Computed values

BaSeO4 (Pnma), start: r²SCAN by G0W0@r²SCAN -> lowest direct r2SCAN+G0W0 bandgap 7.52 eV, r2SCAN-based G0W0 direct–fundamental gap difference 0.04 eV